First-principles data

ωB97X-D3(BJ) run on gaseous ScBr2(NH2)⁻, doublet, anion of: amidodibromoscandium finished: Hirshfeld charge of the scandium atom = 0.16 e, Hirshfeld charge per Br atom = -0.41 e, Hirshfeld charge on the NH2 ligand = -0.34 e, Hirshfeld atomic spin population of scandium = 0.94, spin population (Hirshfeld) of each bromine atom = 0.02, Hirshfeld spin population on the NH2 ligand = 0.02
ωB97X-D3(BJ) run on gaseous ScOF, name: fluorooxoscandium finished: Hirshfeld charge of the scandium atom = 0.96 e, Hirshfeld charge of the oxygen atom = -0.58 e, Hirshfeld charge of the fluorine atom = -0.39 e